DFT results

| Compound | Symmetry | System | expt. | Functional | Remark | Result |
|---|---|---|---|---|---|---|
| Ti3HfS2Se4Te2 | Cm, No. 8 | - | - | PET-MAD-S 1.6 (machine-learned potential) | doubtful: it includes the strain energy of another functional's geometry | formation energy -1.3 eV per atom |
| PdSr2Ba3 | Immm, No. 71 | - | - | LDA | - | density of states within about 0.2 eV of the Fermi level 1.008 states/eV per atom |
| Nb3Au2 | I4/mmm | Ca substituting for Au, 1 in 10 | - | r2SCAN | - | lattice constant a 3.403 Å; lattice constant c 15.60 Å; mean distance from the doped site to its 14 nearest neighbours 3.121 Å; change in volume per atom 2.076 % |
| Hf2Pt2GaBi | I-42d | (110) surface, 4.5 Å film | - | PET-MAD-S 1.6 (machine-learned potential) | - | surface energy 1.6 J/m² |
| Hg5O4Cl2 | Ibam, No. 72 | point defect N_O, 1 in 16 | - | TM | - | net spin moment of the cell 1 μB; largest spin moment on one atom 0.573 μB |
| AuPd2Y3Mg3(10-10) surface | P-62m, No. 189 | 19.3 Å film | - | PBEsol | - | surface energy 1.3 J/m² |
| D03 GaFe3 | - | - | ordered moment 2.18 μB (for Fe, 298 K, site D) | PBEsol | - | density of states within about 0.4 eV of the Fermi level 0.993 states/eV per atom; spin polarisation near the Fermi level -24.50 %; largest spin moment on one atom 2.410 μB |
| AlB2-type tantalum diboride(10-11) surface | - | 12.4 Å film | - | r2SCAN | - | density of states within about 0.2 eV of the Fermi level 0.216 states/eV per atom |
| InZrSb2 | Amm2, No. 38 | - | - | MS-PBEl | - | density of states within about 0.4 eV of the Fermi level 0.352 states/eV per atom |
| AuCo4Nb | F-43m, No. 216 | neutral point defect Nb_Au, 24-atom cell, from the pure elements | - | SevenNet-l3i5 (machine-learned potential) | - | formation energy -0.6 eV |
| TaMg2N3 | - | film with its surfaces parallel to the (100) planes, about 10 Å thick ({11-20} on the underlying hexagonal axes), with Zn for the outermost Mg | - | vdW-DF | - | ionization potential 5.8 eV |
| AgNO3 | P21212 | Cd substituting for Ag, 1 in 8 | - | r2SCAN | - | lattice constant a 3.935 Å; lattice constant b 6.482 Å; lattice constant c 5.145 Å; mean distance from the doped site to its 6 nearest neighbours 2.362 Å; change in volume per atom -0.302 % |